At the RPBE at r2SCAN's lattice level, the V_Sb–Si_Sb complex in zinc-blende gallium antimonide (space group F-43m) (charge 0, C1 symmetry) shows an average distance between the defect Si and its 4 neighbouring Ga atoms in a supercell of 64 lattice sites sampled at a single k-point of 2.423 Å.